Simulation summary

| formula | space group | case | theory | remark | formation energy [eV] |
|---|---|---|---|---|---|
| Mo2Se3Te | P3m1 | neutral vacancy on the Te sublattice, pure-element reservoirs, 24-atom supercell | r2SCAN+D3(BJ) | - | 2.29 |
| scheelite NbLaO4 | - | neutral Ar interstitial, pure-element reservoirs, 24-atom supercell | PBEsol | - | 4.66 |
| BaAl4 | I4/mmm | neutral Ba vacancy, under +1.5% of biaxial strain in the (001) plane, 25-atom cell, Al-rich | SCAN | doubtful: it includes the strain energy of another functional's geometry | 1.89 |
| Ge3N4 | I-43d | neutral N vacancy, 28-atom cell, N-rich | PBE | - | 2.32 |
| AlGaO3 | R3 | neutral O self-interstitial, pure-element reservoirs, 40-atom supercell | LDA | doubtful: it includes the strain energy of another functional's geometry | 1.66 |
| B20 CoSi | - | neutral N interstitial, supercell of 32 atoms, under silicon-rich conditions | PBE | doubtful | 2.97 |
| GaSe | - | neutral Se on the Ga site in a sheet, supercell of 64 atoms, under gallium-rich conditions | SevenNet-0 (machine-learned potential) | - | 3.05 |
| Ga3AlN2As2 | Cmm2 | neutral N-on-As antisite, 32-atom cell, from the pure elements | PBE+D3(BJ) | doubtful: it includes the strain energy of another functional's geometry | -1.14 |
| MoWS4 | R3m | neutral vacancy on the W sublattice, pure-element reservoirs, 24-atom supercell | LDA | doubtful: it includes the strain energy of another functional's geometry | 6.61 |
| AlNb6Sb | Pm-3 | neutral Nb on the Sb site, pure-element reservoirs, 32-atom supercell | PET-OMAD-S (machine-learned potential) | - | 1.44 |
| TaTiSi2 | R-3m | neutral vacancy on the Si sublattice, pure-element reservoirs, 28-atom supercell | MACE-MPA-0 (machine-learned potential) | - | 1.65 |
| monoclinic LiYO2 | P21/c | neutral Li-on-Y antisite, 32-atom cell, from the pure elements | MACE-MPA-0 (machine-learned potential) | - | 7.08 |
| millerite (NiS) | R3m | neutral Ni on the S site, supercell of 30 atoms, under nickel-rich conditions | PBEsol | - | 1.34 |
| PtSnSSe3 | Pm | neutral Pt on the Se site (site 3 of 6), pure-element reservoirs, 24-atom supercell | rev-vdW-DF2 | - | 0.83 |
| ThSbSe | P4/nmm | neutral Se vacancy, 24-atom cell, from the pure elements | MACE-MPA-0 (machine-learned potential) | - | 4.21 |
| ZrTiPTe2 | - | neutral Te on the P site in a sheet, pure-element reservoirs, 35-atom supercell | PBEsol | - | 1.30 |
| AlGaSc2O6 | R3 | neutral vacancy on the Sc sublattice (site 1 of 2), pure-element reservoirs, 40-atom supercell | SevenNet-l3i5+D3(BJ) (machine-learned potential) | - | 11.85 |
| TaSe2 | - | neutral Se vacancy in a sheet, 36-atom cell, Se-rich | PBE | - | 1.48 |
| ZnSc2O4 | R3m | neutral vacancy on the Sc sublattice (5-fold site), pure-element reservoirs, 28-atom supercell | MACE-MPA-0 (machine-learned potential) | - | 11.39 |
| VMoS4 | P-6m2 | neutral vacancy on the vanadium sublattice, pure-element reservoirs, 24-atom supercell | SevenNet-l3i5 (machine-learned potential) | doubtful: it includes the strain energy of another functional's geometry | 4.62 |
| AgMo2KC2 | P-6m2 | neutral vacancy on the Mo sublattice, pure-element reservoirs, 24-atom supercell | PBE | - | 2.20 |
| HfZrCN | R3m | neutral Hf vacancy, 28-atom cell, from the pure elements | PET-OMAD-S (machine-learned potential) | - | 6.04 |
| Cd2SSe | R3m | neutral S on the Se site, pure-element reservoirs, 28-atom supercell | PBE | doubtful: it includes the strain energy of another functional's geometry | -0.30 |
| NiTiSi4 | R-3m | neutral vacancy on the Ti sublattice, pure-element reservoirs, 24-atom supercell | MACE-MPA-0 (machine-learned potential) | - | 2.51 |
| TaSiC2 | R3m | neutral vacancy on the C sublattice (next to 3 Si and 1 Ta), pure-element reservoirs, 28-atom supercell | AM05 | doubtful: it includes the strain energy of another functional's geometry | 1.63 |
| Zr2S3Se | P3m1 | neutral Se-on-S antisite (site 2 of 3), 24-atom cell, from the pure elements | r2SCAN | doubtful: it includes the strain energy of another functional's geometry | 0.32 |
| Y2GeSiO7 | Cm | neutral Ge on the Si site, pure-element reservoirs, 55-atom supercell | r2SCAN+D3(BJ) | doubtful: it includes the strain energy of another functional's geometry | 3.69 |
| Cd5ZnSSe5 | Pm | neutral Cd vacancy (site 5 of 5), 24-atom cell, from the pure elements | MACE-MPA-0+D3(BJ) (machine-learned potential) | - | 2.34 |
| TiZr2HfO8 | Pm | neutral H interstitial, pure-element reservoirs, 24-atom supercell | SevenNet-l3i5 (machine-learned potential) | - | 0.99 |
| TaMoS2Se2 | P-6m2 | neutral Se vacancy, 24-atom cell, from the pure elements | optB88-vdW | - | 2.93 |
| Ga3In3P5As | P3m1 | neutral As on the Ga site (site 1 of 3), pure-element reservoirs, 36-atom supercell | LDA | doubtful: it includes the strain energy of another functional's geometry | 1.87 |
| MoPt2Si3 | Pmc21 | neutral Si interstitial, 24-atom cell, from the pure elements | PBE | doubtful: it includes the strain energy of another functional's geometry | 4.03 |